Mg2Sc2Cu [I4/mmm] was studied in DFT-PBEsol, where its bulk elastic modulus equals 57 GPa.
Within r2SCAN+SOC, Ba3SrTi4O10 [I4/mmm] is found to have a D(E) averaged from about 0.4 eV below to about 0.4 eV above E_F of 0.308 states/eV per atom, a maximum local spin moment of 0.237 μB and a maximum absolute m_orb over all atomic sites of 0.005 μB.
Within DFT (r2SCAN), TiWCN [R3m] is found to have a ρ of 10.60 g/cc, a mean nearest-neighbour distance of 2.129 Å, an a-axis length of 3.045 Å, a lattice parameter c of 15.08 Å and an average W-site bond length (6 nearest neighbors) of 2.175 Å.
Within DFT-PBEsol, alpha-bismuth orthotantalate is found to have an optical transition energy (median) of 5.872 eV.